Computed values

r2SCAN+U gives In3PO4 [R3] a formation energy of -1.63 eV/atom.
DFT-r2SCAN predicts that K2Cu2IrO6 [C2/m] has a volume of 13.8 Å³/atom.
DFT-HSE06 predicts that ErBi2O4Br [P4/mmm] (remark: 4f levels left out) has a theoretical band gap of 2.27 eV.
DFT-r2SCAN predicts that LiPtCrO4 [Imma] has a density of 7.02 g/cm³, an energy above competing phases of 2 meV/atom and a cohesive energy of 4.85 eV/atom.
r2SCAN, on the structure from r2SCAN gives chalcopyrite ZnSiAs2 [I-42d] an electronic permittivity in r2SCAN of 11.02. In the lab, it shows an electronic permittivity of 10.308 (in the basal plane).
DFT-r2SCAN gives Li6MgSn2 [P-3m1] a formation energy of -0.38 eV/atom.
DFT-PBE predicts that MgWN2 [P6_3/mmc] has a volume of 10.1 Å³/atom.
DFT-r2SCAN gives Co7Ni [Im-3m] a volume of 10.9 Å³/atom.
DFT-PBE predicts that KPdF3 [Pnma] has a largest atomic moment of 0.93 μB, a magnetisation of 0.00 T and a lead of parallel spins over the best other order of -88 meV per magnetic atom.
PBEsol, at 300 K with vibrations predicts that Ga2HfO4 [P2/m] has a volume at 300 K with vibrations by PBEsol of 14.35 Å³ per atom.
HSEsol predicts that ordered KBr0.5Cl0.5 [I4_1/amd] has a net magnetic moment of 0.00 μB/atom.
DFT-r2SCAN gives LiMnRuAs [Cmme] a formation energy of -0.26 eV/atom.
DFT-r2SCAN predicts that CeAu2Sn [Fm-3m] has a volume of 22.8 Å³/atom.
DFT-HSE06 predicts that Na2CdSe2 [Ibam] has a net magnetic moment of 0.00 μB/atom.
r2SCAN+rVV10 gives ZrPtSn [F-43m] a density of 10.45 g/cm³ and a cohesive energy of 6.30 eV/atom.
r2SCAN+U+rVV10 gives NaVWCl6 [P-31c] a density of 3.60 g/cm³ and an energy above competing phases of 34 meV/atom.